DFT results

Within DFT (r2SCAN), a Mg-on-Ca substitution in CaAu2Al (space group R-3m, rhombohedral) (1-in-8 replacement) is found to have a DOS near E_F (about ±0.4 eV) of 0.414 states/eV per atom. A Zr-on-In substitution in Ni3Sn-type Ni3In (1-in-6 replacement) was studied in HSE12, where its DOS near E_F (about ±0.4 eV) equals 0.266 states/eV per atom, its spin polarisation in the vicinity of the Fermi level equals -21.12 % and its largest atomic spin magnetic moment equals 0.924 Bohr magnetons. A neutral Zr monovacancy (site 2 of 2) in Hf2Zr2MoC5 (space group R3m, rhombohedral) (simulation box of 30 atoms) was studied in DFT-PBEsol, where its DOS near E_F (about ±0.4 eV) equals 0.413 states/eV per atom. Mg2Rh6C (space group Fm-3m) was studied in r2SCAN+SOC, where its DOS near E_F (about ±0.4 eV) equals 0.722 states/eV per atom.